Calculated properties

* initially bare rutile GeO<sub>2</sub>(110) surface at HBr coverage of 3.7 nm⁻², removal of one surface atom as H2O(g), 1.07 nm² cell: RPBE//r2SCAN+rVV10 (remark: not checked against measurements; an upper bound; sensitive to the slab's thickness) energy of removal at the most favourable site found, using surface ligands where any are needed 2.14 eV
* rearranged m-ZrO<sub>2</sub>(001) slab with HBr adsorbed on the bare surface at an areal density of 5.6 nm⁻², removal of one surface atom as H2O(g), 1.07 nm² cell: rev-vdW-DF2//r2SCAN+rVV10 (remark: not checked against measurements; a rebuilt layer, which a real surface needn't reach; an upper bound) energy of removal at the most favourable site found, using surface ligands where any are needed 1.22 eV
* Br-covered GaAs(110) at a coverage of 5.9 Br atoms/nm², starting from the clean surface, removal of one surface atom as GaBr(g), 1.35 nm² cell: RPBE//r2SCAN+rVV10 (remark: not checked against measurements; a rebuilt layer, which a real surface needn't reach; an upper bound) energy of removal at the most favourable site found, using surface ligands where any are needed 1.07 eV
* Si(110):H (one H per top Si atom) after 2.4 nm⁻² of the H is displaced by I, removal of one surface atom as SiI(g), 1.25 nm² cell: r2SCAN+rVV10 (remark: not checked against measurements; an upper bound) energy of removal at the most favourable site found, using surface ligands where any are needed 5.74 eV
* 4H-SiC(000-1):H (one H per top C atom) following adsorption of 6.1 HF per square nanometre, removal of one surface atom as SiF3(g), 0.98 nm² cell: HSE06//r2SCAN+rVV10 (remark: not checked against measurements; a rebuilt layer, which a real surface needn't reach; an upper bound; on the hexagonally stacked one of this polytype's two terraces) energy of removal at the most favourable site found, using surface ligands where any are needed 3.52 eV
* rearranged form of amorphous SiO2 with OH, after adsorbing 5.5 HF per nm², removal of one surface atom as SiF4(g), 1.45 nm² cell: rev-vdW-DF2//r2SCAN+rVV10 (remark: not checked against measurements; a rebuilt layer, which a real surface needn't reach; an upper bound; one patch of a glass that a learned potential made) energy of removal at the most favourable site found, using surface ligands where any are needed 2.35 eV
* H-covered GaN(10-10) at a coverage of 12.2 H atoms/nm², starting from the clean surface, removal of one surface atom as NH3(g), 0.99 nm² cell: HSE06//r2SCAN+rVV10 (remark: not checked against measurements; an upper bound) energy of removal at the most favourable site found, using surface ligands where any are needed 3.58 eV